r²SCAN+rVV10 with HSE06 band edges gives a Sb_Mo center in 3R-moly disulfide (R3m, rhombohedral) (remark: this method missed its lab check on levels) a zero phonon line (electron capture at charge 0) of 1.12 eV, a relaxation energy (electron capture at charge 0) of 0.04 eV and an emission width at 300 K (electron capture at charge 0) of 0.10 eV.

HSE06 (relaxed in HSE06) predicts that oxygen interstitial (O_i) in amorphous Ga-Zn oxide with Ga:Zn = 1:5 (at a site where it rests at charge 0 as a peroxide ion, with O bonded to Zn at 2.03 Å, Zn at 2.04 Å, Zn at 2.06 Å, and O bonded to Zn at 1.93 Å, Zn at 2.10 Å) (remark: a learned potential made the glass; not checked against measurements, and a related check on crystals missed; one site in one model) has an effective correlation energy U of -0.43 eV.

LAK on r²SCAN geometries predicts that an In atom (bonded to 5 O at 2.08 to 2.17 Å) in a-In–Ga–Zn–O with cation ratio In:Ga:Zn = 2:1:2 (defect-free, quenched sample 2) (remark: such values missed their lab check, which had only other elements; a learned potential made the glass) has a quadrupole coupling C_Q of ¹¹⁵In of 183 MHz.

r²SCAN gives wolfram (W) (Im-3m, cubic) (in shear on (112) along [-1-11], other stresses relaxed) a strain energy (at 1.4% shear strain) of 1.7 meV/atom, a strain energy (at 3.5% shear strain) of 10.3 meV/atom, a strain energy (at 7% shear strain) of 39.8 meV/atom, a strain energy (at 10.5% shear strain) of 85.8 meV/atom, a strain energy (at 14% shear strain) of 144.5 meV/atom and a strain energy (at 17.5% shear strain) of 210.3 meV/atom.